Computed values

We ran r2SCAN molecular dynamics on one impact of a neutral 50 eV Ar atom on pristine tungsten (110) surface (angle of incidence 30° (normal = 0°), 0.55 Å from W at the top and 0.63 Å from W 2.1 Å below the top, 0 K, depth below the topmost host atom, negative for positions above it) (remark: one trajectory, not a mean) and found that its projectile KE after 24.4 fs is 11.46 eV, its projectile KE after 30.1 fs is 24.16 eV, its projectile KE after 41.4 fs is 29.15 eV, its projectile KE after 52.2 fs is 29.84 eV, its projectile KE after 57.7 fs is 29.91 eV and its projectile KE after 68.5 fs is 29.93 eV. When the In(Ge)–V(Ge) complex in germanium (Ge) (at the measured lattice, charge 0, spin 1/2, about C2h symmetry, nucleus: Ge with 4 Ge at 2.45 to 2.48 Å, 4.16 Å from the atom with the most spin, mean of 2 alike) is calculated with DD-PBE0 on HSE06 geometries (remark: probably depends on the cell's size; sensitive to the k-mesh; rough, as it's sensitive to the k-mesh; the isotropic part lacks core polarization), the isotropic component of the germanium-73 hyperfine tensor is -10.3 MHz and the ⁷³Ge axial hyperfine parameter b (defined by A∥ = a + 2b) is -0.65 MHz. We ran r2SCAN-D4//ωB97X-D3(BJ) on the entrance-channel complex of the protolysis ZrCl4(g) + HN(CH3)2(g) → Zr(N(CH3)2)Cl3(g) + HCl(g) (total electron spin 0) (remark: not checked against measurements) and found that its H − H(separated reactants) at 298 K is -100.7 kJ mol⁻¹. We ran DD-PBE0 on HSE06 geometries on the Ti(Zr)–O(i) complex in baddeleyite (zirconia) (charge -1, spin 1/2, about C1 symmetry, nucleus: Zr with 8 O at 2.07 to 2.36 Å, 2.2 Å from the atom with the most spin) (remark: this charge is never the stable one) and found that its C_Q(⁹¹Zr) is 18.3 MHz and its site spin magnetisation (Voronoi-cell integration) is -0.013 electrons. We ran PBEsol on Ti_5 cluster adsorbed on bare tetragonal W2N(001) adopting the β-Mo2N structure (lowest total energy among the structures sampled, no cluster-surface reaction) (remark: the same calculation in r2SCAN+rVV10 missed its lab check; the intact adatom is only metastable; a larger cell may hold a lower, longer shape; rests on an intact structure that is metastable against reacting with the surface; the surface is metastable, as it has a lower form) and found that its cluster binding energy per atom vs. separated adatoms on the surface (positive = bound) is 0.48 eV and its detachment energy of one atom to an isolated adatom is 0.38 eV. We ran HISS on an O vacancy with added F near the interface of orthorhombic Hf0.5Zr0.5O2(100) on amorphous SiO2 (5.7 Å into the amorphous SiO2 from interface 1) (remark: one site in one model; includes a wider rearrangement of the stack; not checked against measurements) and found that its reaction energy for defect passivation by F2 molecules (negative for exothermic), Fermi level at gap centre of orthorhombic-phase Hf0.5Zr0.5O2 is -4.32 eV and its passivation reaction energy (negative if exothermic) from HF, releasing 1/2 H2 (Fermi level at mid-gap of orthorhombic Hf0.5Zr0.5O2) is -1.28 eV. When RhCl(PF3)2* dissociation to Rh(PF3)2* + Cl* on B/Rh(111) with 23.5 B atoms/nm² (cell cross-section 1.57 nm^2) is calculated with rev-vdW-DF2 (remark: this method missed its lab check on clean surfaces' barriers; the surface itself rearranges; a bond is so stretched that an adsorbate may be little more than its pieces; the layer rearranges into a higher form than its reference, and a lower one may exist; it may split as it lands; the layer has a lower arrangement that the search missed; the search may have missed a lower arrangement of the layer; no saddle, and the path may rise further), the energy of the highest point on the proposed path relative to the adsorbed reactant is 0.15 eV. When Zr_C at the ISF on the (111) plane in carbon (C) (No. 227) (q = 0, with respect to the same defect in the bulk) is calculated with r2SCAN (VASP) (remark: not checked against measurements; a lower structure may be missing), the segregation energy in a hexagonally stacked layer 0.3 Å from the fault centre is -0.953 eV, the segregation energy in a hexagonally stacked layer 1.8 Å from the fault centre is -0.007 eV, the E_seg (cubic stacking, 2.3 Å from the fault midplane) is -0.655 eV, the E_seg (cubic stacking, 3.9 Å from the fault midplane) is 0.273 eV and the E_seg (cubic stacking, 10.1 Å from the fault midplane) is 0.001 eV. When the reaction B-O + CH3OH → B-OCH3 + H-O of one molecule with one B-O bond in B- and P-doped silica glass with B:P:Si = 3:2:14 (simulated as Si28B6P4O75) (one scissile bond (1.37 Å, chosen for a low TS), attacked B center bound to 3 O, leaving-group O to 1 B and 1 Si at 125° to the scissile bond) is calculated with r2SCAN on r2SCAN+rVV10 geometries (remark: barely checked against measurements; the glass is a bond-switching model; probably about 0.2 eV too low, to judge by coupled cluster on molecules), the relative TS energy ΔE_TS (w.r.t. the gas-phase reactant and guest-free glass) is 0.85 eV and the E_TS − E(lowest state of the molecule beside the bond) is 1.16 eV. When the reactant adduct of the vapor-phase abstraction step HfF4 + GeH3 → HfF3 + GeH3F (multiplicity: doublet) is calculated with PW6B95-D3(BJ)//ωB97X-D3(BJ) (remark: not checked against measurements; strong spin-orbit coupling is left out), the H − H(separated reactants) at 298 K is -15.9 kJ mol⁻¹. We ran r2SCAN on interstitial vanadium diffusion in ditungsten carbide (W2C) (No. 162) (remark: not checked against measurements) and found that its barrier to migration parallel to the (001) plane is 1.19 eV, its 3D migration barrier is 2.07 eV and its solution energy at the highest saddle point, relative to bulk V is 5.04 eV. When a shorted metal-ferroelectric-metal structure of Pca2_1 ZrO2(111) with Ru(0001) as top and bottom electrodes (6 cation planes thick, hcp Ru strained to fit the film, abrupt single-domain model, polarization counted from cubic fluorite, polarized from bottom to top, with one O vacancy just above cation plane 1 from the bottom (by its place in the cubic fluorite), on a site that is fourfold in the bulk, one per 46 Å², neutral cell, planes counted from the interface that the polarization points away from) is calculated with r2SCAN+rVV10 (remark: not checked against measurements), the plane-resolved DOS at E = E_F in cation plane no. 1 is 0.10 per eV per cation, the plane-resolved DOS at E = E_F in cation plane no. 2 is 0.0059 per eV per cation, the plane-resolved DOS at E = E_F in cation plane no. 3 is 0.00037 per eV per cation, the plane-resolved DOS at E = E_F in cation plane no. 4 is 0.00035 per eV per cation, the plane-resolved DOS at E = E_F in cation plane no. 5 is 0.0061 per eV per cation and the plane-resolved DOS at E = E_F in cation plane no. 6 is 0.12 per eV per cation. When a C atom (in C5H16NSi, which has no bond to the surface; bonded to 3 H and N; C-N 1.49 Å) of reacted SiMe3(NMe2) (turned into C5H16NSi (with H from the slab, with no bond to the surface)) on amorphous Ta2O5 surface at a coverage of 4.7 OH per nm² (areal coverage of 0.79 per square nanometer) is calculated with r2SCAN+rVV10 (remark: one small patch, and a learned potential made the glass; the surface is metastable, as it has a lower form; other products may be lower), the C–H bond length is 1.09 Å and the z coordinate relative to the highest non-hydrogen atom of the slab without adsorbate is -0.5 Å. We ran PBE0-D3(BJ)//ωB97X-D3(BJ) on the removal of PH3 from gaseous Cr(CO)4(PH3) to leave Cr(CO)4 (remark: not checked against measurements) and found that its bond strength (BDE, 0 K) is 1.46 eV. We ran r2SCAN on He migration by the interstitial mechanism in TiSi (Pnma) (at the highest saddle for diffusion in three dimensions, He next to 1 Ti and 1 Si) and found that its energy ħω of the lower of the two He modes transverse to the diffusion path (frozen lattice) is 84 meV and its higher vibrational energy ħω of He perpendicular to the migration path (host atoms fixed) is 146 meV. When N(Se) in ZnMgSe2 (No. 115) (atomically ordered alloy) is calculated with r2SCAN+rVV10 with HSE06 band edges + a polaron self-interaction correction (remark: may be too deep; the host's gap may be too narrow; this method missed its lab check), the (0/1-) acceptor level above the valence band is 0.53 eV and the (0/1-) acceptor level below the conduction band is 2.41 eV.